In the lab, unstrained Mo3InTe3 (P63/m) shows a = 9.38, c = 4.58 Å. PBE predicts that Mo3InTe3 (P6_3/m) (ε_[11-20] = +2%, uniaxial) has a unit-cell parameter c of 4.600 angstrom, a calculated density of 6.971 g/cm³, an average nearest-neighbor distance ⟨dNN⟩ of 2.865 angstrom, a distance from molybdenum to the closest atom in its first coordination shell of 2.653 angstrom, a distance from Mo to its farthest first-shell neighbor of 2.889 angstrom and an avg. transverse strain εT of -0.464 %.
PBE predicts that LiGaAsCl (I2_12_12_1) (under biaxial strain of -2% in the (010) plane) has an out-of-plane strain normal to (010) of 1.580 %.
Stillinger-Weber (force field) predicts that CdHg2Se3 (Imm2) has a K0 of 52 GPa.
PBE gives Pd3Cu (Cmmm) (remark: doubtful) an average Fermi velocity of 3.356 10⁵ m/s.